## willemite-II silicon nitride, neutral N vacancy defect ($\mathrm{Vac_{N}}$), 28 atoms/cell
PBE0 results
computed largest spacing between adjacent energy levels near the Fermi level: 2.603 eV
computed E$_{gap}$ (HOMO-LUMO): 0.000 eV
total magnetization of the cell: 1 μ_B
largest atomic spin magnetic moment: 0.096 μ_B
experimental value: undoped Si3N4 (amorphous): band gap = 5.0 eV (298 K)

## Sc2Ge2Te5 in P-3m1
TPSS results
computed largest spacing between adjacent energy levels near the Fermi level: 0.714 eV
computed E$_{gap}$ (HOMO-LUMO): 0.714 eV

## Cd$_3$S$_2$Se in P3m1, neutral S vacancy defect ($\mathrm{Vac_{S}}$) (site 1 of 2), 54 atoms/cell
PBE0@PBE results
computed largest spacing between adjacent energy levels near the Fermi level: 2.700 eV
computed E$_{gap}$ (HOMO-LUMO): 2.700 eV

## Li$_2$In$_2$SeS$_3$ in C2, Sn on the In site ($\mathrm{Sn_{In}}$), 25% Sn substitution
LDA results
computed largest spacing between adjacent energy levels near the Fermi level: 1.148 eV
computed E$_{gap}$ (HOMO-LUMO): 0.000 eV